Calculated properties

[PET-OMat-S (machine-learned potential)] orthorhombic VRh2Pt [Ama2, No. 40]: modulus of rigidity (Hill average) = 106.2 GPa, Young's modulus E in the Hill approximation = 277.6 GPa, Hill-averaged Poisson ratio = 0.308, vL (polycrystal) = 5.359 km s⁻¹, transverse sound velocity vt of the polycrystalline aggregate = 2.824 km s⁻¹, θD from the mean sound velocity = 389.2 K